Computed values

fergusonite GdNbO4, (010) surface, 11.0 Å film | HSE06 | electron affinity χ 3.10 eV
FeCo4Ni8 [C2/m] | BEEF-vdW | magnetic moment 1.10 μ_B/atom